Pd12GaSb3 [P4/mmm], neutral Ga-on-Pd antisite (Ga_Pd) (site 1 of 5), simulation box of 32 atoms / DFT (PBEsol) / N(E) within ~0.4 eV of EF 0.559 states/eV per atom
AgGa2Se4 [P-42m], Cd substituting for Ag, 1 in 4 / DFT (PBEsol) / N(E) within ~0.4 eV of EF 0.383 states/eV per atom
delta-Al3Ni2, As incorporated on the Al sublattice (As_Al) (11-fold site), 1 out of 18 / DFT (PBEsol) / N(E) within ~0.4 eV of EF 0.275 states/eV per atom
TiNbW2Al12 [Pmmm], neutral Nb-on-W antisite (Nb_W), simulation box of 32 atoms / mBEEF / N(E) within ~0.4 eV of EF 0.255 states/eV per atom
Zr4RhCu3 [R-3m] / DFT (r2SCAN) / N(E) within ~0.4 eV of EF 0.830 states/eV per atom
Pt4SSe2Te5 [P3m1], neutral Pt vacancy (site 2 of 4), 36-atom cell / optB88-vdW (remark: doubtful: the average over energy may be far from the value at the Fermi level itself, and can even change the other way) / N(E) within ~0.4 eV of EF 0.361 states/eV per atom
Au4GeSb3 [Pm-3m] / LDA (VWN) / N(E) within ~0.4 eV of EF 0.449 states/eV per atom
MgSnIn4Se8 [R3m], neutral vacancy on the Se sublattice (V_Se) (next to 3 In and 1 Sn), simulation box of 28 atoms / r²SCAN+SOC (remark: doubtful: the average over energy may be far from the value at the Fermi level itself, and can even change the other way) / N(E) within ~0.4 eV of EF 0.091 states/eV per atom
LaLuCu2O5 [Cm] / DFT (r2SCAN) / N(E) within ~0.4 eV of EF 0.232 states/eV per atom
Ba2SrAl2SnO9 [P-3m1] / vdW-DF / N(E) within ~0.4 eV of EF 0.723 states/eV per atom
Mg2ZnNiO4 [Pm] / DFT (PBEsol) / N(E) within ~0.4 eV of EF 0.285 states/eV per atom / spin polarization near the Fermi level -96.78 % / largest local magnetic moment (spin contribution) 1.490 μ_B
WRu5Si4 [P4/mmm], neutral vacancy on the Ru sublattice (V_Ru) (8-fold site), simulation box of 40 atoms / DFT (r2SCAN) / N(E) within ~0.4 eV of EF 0.335 states/eV per atom
Ta5V2C7 [R-3m] / HSEsol / N(E) within ~0.4 eV of EF 0.284 states/eV per atom
Ta4W5 [I4/mmm] / DFT (r2SCAN) / N(E) within ~0.4 eV of EF 0.670 states/eV per atom
Zr5Al2Sn [Fmmm], Hf substituting for Zr (14-fold site), 1 in 20 / DFT (r2SCAN) / N(E) within ~0.4 eV of EF 1.099 states/eV per atom
CaLa2Ni4Ga2 [C2/m], Cu substituting for Ni (4-fold site), 1 in 12 / SOGGA / N(E) within ~0.4 eV of EF 0.662 states/eV per atom